the second transition state in the aqueous cleavage of the Si-O bond of Si(CF3)(OH)2-OSiH3 (a cluster model of a low-k film or a silane's monolayer) by HF, 3 further explicit waters, etchant at 1 mol/L, associative path; at this point: H transfer by ωB97M-V/SMD//B3LYP-D4 -> Si-O WBO (bond to leaving group) 0.42, intrinsic atomic orbital partial charge on the central silicon atom 1.79 e, intrinsic atomic orbital (IAO) charge of the departing oxygen -0.90 e
Ru(PF3)5 adsorbed on Ru(0001) with an H precoverage of 7.5 nm⁻², surface cell area 1.59 nm² by rev-vdW-DF2 (remark: this method missed its lab check on clean surfaces) -> energy of adsorption (negative = exothermic) -0.57 eV, adsorption energy relative to that on the clean surface (positive = destabilized) -0.07 eV
zinc blende AlN with P on 4.17% of the anion sites, stress-free, Al48P2N46 cell by HSE06 on r²SCAN+rVV10 geometries (remark: not checked against measurements) -> E − E_wz 56.9 meV per formula unit
the reaction HN(CH3)2* → N(CH3)2* + H* on Ni/Si-terminated NiSi(010) (axes b < a < c) by r²SCAN+rVV10//rev-vdW-DF2 (remark: the same calculation in rev-vdW-DF2 missed its lab check) -> activation energy from the adsorbed reactant 0.60 eV, transition-state energy relative to the gas-phase reactant -1.08 eV
initially bare Si0.5Ge0.5(100), with buckled dimers (p(2×2)), after adsorbing 9.8 Cl per nm², removal of one surface atom as GeCl4(g), 1.23 nm² cell by HSE06//r²SCAN+rVV10 (remark: not checked against measurements; a rebuilt layer, which a real surface needn't reach; an upper bound; one random arrangement of the alloy) -> removal energy of the most easily removed site found, with surface species providing any ligands 2.22 eV
perovskite CaTiO3 with 2 Na for Ca and 2 Nb for Ti in 8 formula units, one quasi-random cell, stress-free, space group P1, pseudocubic axes a ≤ b ≤ c by DFT (LDA) (remark: not checked against measurements) -> unit-cell dimension a 3.784 Å, unit-cell edge length b 3.787 Å, cell length c 3.798 Å, volume per formula unit 54.42 Å3
amorphous indium-zinc oxide (1:2 In:Zn), O atom (bonded to 2 In and 2 Zn; 3.36 Å from the defect) at interstitial H (charge +1; as a hydroxyl; nearest metals Zn at 2.5 Å, Zn at 2.5 Å, Zn at 2.7 Å, Zn at 2.7 Å and In at 2.8 Å) by HSE06 on r²SCAN geometries (remark: such values missed their lab check; a learned potential made the glass) -> ¹⁷O C_Q 3.55 MHz
isolated Ag adatom at the A-type step (square microfacet) of Ti(0001) by transition-state theory on r²SCAN+rVV10 with PBEsol's prefactor (remark: this method missed its lab check on barriers) -> k_hop,down per path (T = 25 °C) 60 s⁻¹, k_hop,down per path (T = 100 °C) 7100 s⁻¹, k_hop,down per path (T = 250 °C) 1.6e+06 s⁻¹, k_hop,down per path (T = 400 °C) 3.3e+07 s⁻¹
H interstitial (H_i) near the interface, o-HfO2(100) on a-SiO2, 0.9 Å from interface 1 in a-SiO2, bonded to 1 O for q = +1 and to 1 Si for q = -1 by TASK (remark: one site in one model; shallow levels aren't counted) -> preferred charge state with E_F at the top of the valence band of orthorhombic HfO2 1 e, lowest-formation-energy charge state at the CBM of orthorhombic HfO2 -1 e
tetragonal IrO2 (space group P42/mnm), sulfur trapped by the oxygen vacancy, S coordinated by 3 Ir and 1 O, vacancy formation energy included, S referenced to S2 gas and removed O to elemental O by r²SCAN+rVV10 on rescaled r²SCAN geometries (remark: not checked against measurements) -> heat of solution without zero-point correction 1.78 eV, solution energy E_sol with r²SCAN ZPE 1.85 eV
V_N–H complex near the pseudomorphic Al0.25Ga0.75N/GaN(0001) interface, 1.6 Å into the Al0.25Ga0.75N from interface 2, the N face, (000-1), of GaN against Al0.25Ga0.75N by DFT-r2SCAN (remark: one site in one model; the passivant doesn't stay bonded at the defect; not checked against measurements) -> detachment energy of hydrogen as a free atom, with the charge state staying at +2 3.46 eV, H BE w.r.t. isolated atom (Fermi level at GaN VB maximum, positive = bound) 3.33 eV, H binding energy E_b (free-atom reference, positive if bound, E_F at GaN midgap) 2.15 eV
hydrogen-passivated germanium (110) surface outside the reaction site, reaction GeCl3* + H* → GeCl2* + HCl(g) (elimination from an adsorbed fragment; the group's Cl leaves with the other site's H) at two bonded surface atoms (Ge-GeCl3 and Ge-H), 1.36 nm² surface cell by RPBE//r²SCAN+rVV10 (remark: not checked against measurements) -> forward reaction barrier, E_a,fwd 1.53 eV, reverse activation energy from the adsorbed products 0.08 eV, max(E_j − E_i) over all states i and later states j of the reaction path, including the desorbed state 1.53 eV
dissociation step Mo(NH3)Br(ad) → MoBr(ad) + NH3(ad) on β-Mo2N(001) with mixed Mo/N termination by harmonic transition-state theory on optB88-vdW//rev-vdW-DF2 (remark: the same calculation in rev-vdW-DF2 missed its lab check on barriers; the program warned about an electronic state) -> lg(k_rev/s⁻¹) at 300 °C, site-normalised, unit coverages 7.2
amorphous oxide with a metal composition of In:Ga:Zn = 1:4:1, O atom (bonded to 1 In, 1 Ga and 1 Zn; to 1 In, 2 Ga and 1 Zn without the defect; 3.81 Å from the defect) at interstitial H (charge -1; as a hydroxyl; nearest metals Ga at 2.5 Å, Ga at 2.6 Å, In at 2.8 Å, Ga at 2.8 Å and Ga at 3.6 Å) by LAK on r²SCAN geometries (remark: such values missed their lab check; a learned potential made the glass; metals trap two of the electrons, and in HSE06 such forms are almost never as stable as charge +1; the sign means little, as η is near 1) -> ¹⁷O C_Q -4.36 MHz
Nb_6/β-Si3N4(10-10) with surface NH2 and NH densities of 4.5 and 4.5 nm⁻², respectively, most stable of the structures adsorbed flat by r²SCAN+rVV10 (remark: may include a change of the surface itself; the flat form isn't level) -> shortest Nb-Nb internuclear distance in the cluster 2.23 Å, shortest distance to a surface H atom 2.07 Å, Bader net charge on the supported cluster (positive = electron-deficient) 0.47 e, total Hirshfeld spin moment of the cluster 0.0 μB, cluster–support adhesion energy, E_adh (gas-phase cluster fixed in the adsorbed geometry as reference, positive for binding) 4.46 eV
amorphous gallium-zinc oxide (1:1 Ga:Zn), H atom (of a hydroxyl; nearest O at 0.968 and 2.36 Å; its O has Ga at 1.83 Å (which has 4 O), Ga at 2.04 Å (5 O)) at an O vacancy holding two H (charge +2; as one H on metal and a hydroxyl; the missing O was bonded to 2 Ga and 1 Zn; nearest metals Ga at 1.7 Å, Ga at 1.9 Å, Zn at 2.3 Å, Zn at 2.7 Å and Ga at 3.4 Å) by LAK on r²SCAN geometries (remark: such values missed their lab check, which had only other elements; a learned potential made the glass) -> ²H quadrupole coupling constant C_Q 0.290 MHz, EFG asymmetry parameter η 0.09